Simulation summary

We ran DFT (PBE) on rhombohedral Sc3InN4 (R-3m) and found that its cell volume per atom is 11.9 Å³/atom.
We ran DFT (PBE) on FeB-type titanium monosilicide and found that its cell volume per atom is 14.9 Å³/atom.